1. wurtzite GaN (P63mc), Pb on Ga's site, net spin 0 μB at charge +1 and 1 μB at charge 0: DD-r2SCAN generalized coordinate change ΔQ, charge states +1/0 1.13 amu^½ Å, maximum atomic displacement between charge states +1 and 0 0.14 Å